Simulation summary

With r2SCAN with spin-orbit coupling, we obtain for tetragonal AgInMg₂Te₄ [I-42m, no. 121] a r²SCAN single-axis weight of the spin polarisation at the bottom of the conduction band of 50 %, a r2SCAN overall share of conduction-band-edge spins along a single axis of 50 % and a ΔE_valley (VBM, r2SCAN) of 0.000 meV.